| Crystal | Space group | Case | Method | Remark | Result |
|---|---|---|---|---|---|
| orthorhombic CdSrK2Sb2 | #26 | - | DFT-r2SCAN | - | crystal density 4.26 g cm⁻³; ΔE vs. competing phases -14 meV/atom; energy of cohesion 2.40 eV atom⁻¹ |
| tetragonal LuAgRb2F6 | #87 | - | DFT-HSE06 | - | atomic volume 19 Å³/atom |
| HgCd3Te4 | P-43m | bands: hse06, direction: fastest, kelvin: 300, field: 100, length: 50 | ensemble Monte Carlo (on r2SCAN's valleys corrected by HSE06) | - | electron peak velocity v_peak 1.42 10⁷ cm/s; percentage fall in electron velocity from its maximum on doubling the field 23 %; electron ⟨v⟩ over the first 50 nm travelled at F = 100 kV/cm 4.75 10⁷ cm/s |
| Sc3Pt2 | P4/mbm | - | r2SCAN+rVV10 | - | atomic volume 19 Å³/atom |
| monoclinic GaScO3 | #12 | - | DFT-PBEsol | - | heat of formation -2.8 eV atom⁻¹ |
| Li2CN2 | I4/mmm | temperature: 300, grain: 20, mass of: Li, mass: 20.0 | Boltzmann equation in r2SCAN, with Li's mass set to 20 | - | average lattice thermal conductivity at 300 K for a grain size of 20 nm (BTE, r2SCAN, atomic mass of one element modified) 6.12 W/m-K |
| monoclinic Lu2O4 | #12 | - | DD-r2SCANH with spin-orbit coupling | - | computed bandgap energy 7.0 eV |
| tetragonal ordered CuIn0.5Al0.5Se2 | #82 | - | HSE06 with spin-orbit coupling, on the junction's k-mesh | - | computed band gap of the junction material with spin-orbit coupling 1.39 eV |
| monoclinic W3Se5S | #12 | - | r2SCAN+rVV10 | - | modulus of elasticity in shear 38 GPa; Young modulus 92 GPa |
| rhombohedral TlBS2 | #166 | - | DFT-HSE06 | - | computed bandgap energy 2.4 eV |
| monoclinic MoFe2Sr3O9 | #12 | - | DFT-HSE06 | - | computed direct band gap 2.28 eV |
| tetragonal Mg2BaGe2 | #139 | - | DFT-r2SCAN | - | heat of formation -0.6 eV atom⁻¹ |
| Ca4Ta2O9 | P-3c1 | - | DFT-HSE06 | without LO-TO splitting | highest phonon wavenumber at q = 0 (without LO–TO splitting) 787 cm⁻¹ |
| Sc2AlB2 | P-6m2 | - | DFT-r2SCAN | - | heat of formation -0.6 eV atom⁻¹ |
| tetragonal ordered Ba0.5Ca0.5Te2 | #125 | - | a photodiode's simulation (drift-diffusion, with HSE06's gap and AMSET on r2SCAN's bands) | - | photodiode 3 dB bandwidth 1.85 GHz; bandwidth-efficiency product 1.85 GHz; saturation photocurrent per unit area 82.9 A/cm²; QE (λ = 248 nm) 100 % |
| Ba3FeMoO7 | I4mm | gap: HSE06, wavelength: 288, period: 100, width: 30, height: 150 | Meep, on r2SCAN+U with the gap of HSE06 | - | wire-grid polarisation extinction ratio for 288 nm light 17.7 dB; 288 nm transmittance as a wire-grid polarizer 63 % |
| Ni4InSb | Cmcm | - | DFT-r2SCAN | - | net magnetic moment μ 0.0 Bohr magnetons per atom |
| Cu2ZnSnTeSe3 | Cm | - | DFT-r2SCAN | - | bulk modulus K 60 GPa |
| tetragonal Mo3Nb4Ti | #123 | (214)-oriented surface | DFT-r2SCAN | - | γ_surf 2.7 J/m^2 |
| triclinic CaGe2O5 | #2 | - | r2SCANh | - | optical permittivity ε_opt 3.40; lowest optical phonon frequency at Γ 103 cm⁻¹; top of the phonon spectrum at Γ with the LO–TO correction applied 896 cm⁻¹ |
| cubic HfAg3NaTe4 | #215 | - | DFT-r2SCAN | - | bulk modulus K 28 GPa |
| orthorhombic IrTiO4 | #65 | - | DFT-r2SCAN | - | computed bandgap energy 0.0 eV |
| orthorhombic PbSc3S | #63 | - | anisotropic Eliashberg theory in r2SCAN | - | superconducting transition temperature from anisotropic Eliashberg theory with the r2SCAN functional 2.0 K |
| orthorhombic InMgCuTe3 | #20 | temperature: 600, bands: hse06, carriers: holes, doping: 19 | AMSET without the carriers' screening of phonons (r2SCAN's bands fitted to HSE06's, with spin-orbit coupling) | - | AMSET-predicted Seebeck coefficient α at nh = 10¹⁹ cm⁻³ and T = 600 K 380 μV K⁻¹; p-type PF_max (AMSET, 600 K) 15.7 μW/(cm K²); doping-optimised p-type AMSET power factor along the most favourable axis at 600 K 17.4 μW/(cm K²); thermoelectric power factor (PF) anisotropy ratio, best/worst axis, with hole doping optimized for the best axis (AMSET, T = 600 K) 1.4; peak p-type ZT at 600 K with an assumed lattice thermal conductivity 0.67 |